With LAK on r²SCAN geometries, we obtain for a Ga atom (bonded to 4 O; 3.26 Å from the defect) at interstitial H (charge -1; as a hydroxyl; nearest metals Ga at 2.4 Å, Ga at 2.5 Å, Ga at 2.6 Å, Ga at 3.1 Å and Ga at 3.2 Å) in gallium zinc oxide (amorphous, 5 Ga per 1 Zn) (remark: such values missed their lab check; a learned potential made the glass; metals trap two of the electrons; includes a lasting rearrangement of the glass) a ⁷¹Ga quadrupole coupling C_Q (eQV_zz/h) of 20.1 MHz.
With HSE06 on r²SCAN geometries, we obtain for a Ga atom (bonded to 5 O at 1.86 to 1.99 Å) in indium gallium oxide (amorphous, 2 In per 1 Ga) (melt-quench model no. 4, without defects) (remark: such values missed their lab check; a learned potential made the glass) a ⁷¹Ga quadrupole coupling C_Q (eQV_zz/h) of 10.2 MHz.
With LAK on r²SCAN geometries, we obtain for a Ga atom (bonded to 4 O; 2.41 Å from the defect) at interstitial H (charge -1; as H on metal; nearest metals Ga at 1.5 Å, Ga at 2.4 Å, Ga at 3.1 Å, Ga at 3.2 Å and Ga at 3.3 Å) in amorphous Ga2O3 (remark: such values missed their lab check; a learned potential made the glass; usually not the lowest form at this charge; the sign means little, as η is near 1) a ⁷¹Ga quadrupole coupling C_Q (eQV_zz/h) of -10.6 MHz.
With HSE06 on r²SCAN geometries, we obtain for a Ga atom (bonded to 5 O; 2.72 Å from the defect) at interstitial H (charge -1; as a hydroxyl; nearest metals Ga at 2.5 Å, Ga at 2.5 Å, Ga at 2.7 Å, Ga at 2.9 Å and Zn at 2.9 Å) in amorphous indium gallium zinc oxide with an atomic ratio of In:Ga:Zn = 1:4:1 (remark: such values missed their lab check; a learned potential made the glass; metals trap two of the electrons, and in HSE06 such forms are almost never as stable as charge +1; includes a lasting rearrangement of the glass) a ⁷¹Ga quadrupole coupling C_Q (eQV_zz/h) of -14.2 MHz.
With DFT (r2SCAN), we obtain for a Ga atom (bonded to 4 O at 1.79 to 1.88 Å) in amorphous Ga-Zn oxide (Ga:Zn = 2:1) (defect-free, quenched sample 7) (remark: such values missed their lab check; a learned potential made the glass) a ⁷¹Ga quadrupole coupling C_Q (eQV_zz/h) of 18.6 MHz and a η$_Q$ of 0.62.
With DFT (r2SCAN), we obtain for a Ga atom (bonded to 4 O; 3.84 Å from the defect) at an O vacancy (charge +2; the missing O was bonded to 1 Ga and 3 Zn; nearest metals Ga at 2.2 Å, Zn at 2.7 Å, Zn at 2.8 Å, Zn at 2.8 Å and Zn at 3.1 Å) in gallium zinc oxide (amorphous, 1 Ga per 1 Zn) (remark: such values missed their lab check; a learned potential made the glass; includes a lasting rearrangement of the glass) a ⁷¹Ga quadrupole coupling C_Q (eQV_zz/h) of 17.8 MHz and a η$_Q$ of 0.70.
Calculations on a Ga atom (bonded to 5 O; 3.46 Å from the defect) at interstitial H (charge -1; as H on metal; nearest metals Ga at 1.5 Å, Ga at 2.7 Å, Ga at 2.8 Å, Ga at 2.9 Å and Ga at 3.1 Å) in indium gallium oxide (amorphous, 1 In per 5 Ga) with LAK on r²SCAN geometries (remark: such values missed their lab check; a learned potential made the glass; usually not the lowest form at this charge) yield a ⁷¹Ga quadrupole coupling C_Q (eQV_zz/h) of -18.6 MHz.
With HSE06 on r²SCAN geometries, we obtain for a Ga atom (bonded to 5 O; 2.35 Å from the defect) at interstitial H (charge +1; as a hydroxyl; nearest metals Ga at 2.4 Å, Ga at 2.4 Å, In at 2.8 Å, In at 2.9 Å and Ga at 3.0 Å) in indium gallium oxide (amorphous, 1 In per 1 Ga) (remark: such values missed their lab check; a learned potential made the glass; includes a lasting rearrangement of the glass) a ⁷¹Ga quadrupole coupling C_Q (eQV_zz/h) of 15.0 MHz.